Computed values

| compound | case | theory | remark | result |
|---|---|---|---|---|
| gaseous BCl2(NiPr2)⁻ | doublet, anion of: dichloro(diisopropylamino)borane | ωB97X-D3(BJ) | the ion is at best metastable | Hirshfeld charge on the B atom -0.04 e; least positive Hirshfeld charge on one Cl atom -0.30 e; most positive Hirshfeld charge on one Cl atom -0.29 e; Hirshfeld charge on the diisopropylamido ligand -0.37 e; Hirshfeld spin population on the B atom 0.62; lowest Hirshfeld spin population on one Cl atom 0.10 |
| CO on GaN(0001) carrying F at a 3:4 ratio to the top Ga atoms | molecular adsorbate, areal density 0.95 nm⁻² | HSE06-D3//r²SCAN+rVV10 | not checked against measurements; the slab has an unscreened polarization field | adsorption energy (negative if bound) -0.93 eV |
| indium zinc oxide (amorphous, 2 In per 1 Zn) | Zn atom (bonded to 4 O; 3.88 Å from the defect) at interstitial H (charge -1; as a hydroxyl; nearest metals In at 2.4 Å, In at 2.7 Å, In at 2.7 Å, In at 3.3 Å and In at 3.4 Å) | LAK on r²SCAN geometries | such values missed their lab check; a learned potential made the glass; it may ionize in a larger cell; metals trap two of the electrons, and in HSE06 such forms are almost never as stable as charge +1 | quadrupole coupling C_Q of ⁶⁷Zn 19.3 MHz |
| gallium phosphide | Ta substitutional on Ga, net magnetization 1 μB (q = +1), 2 μB (q = 0) | DD-r²SCAN | such values missed their lab check | emission width at 0 K (electron capture at charge +1) 0.14 eV; emission width at 0 K (hole capture at charge 0) 0.13 eV |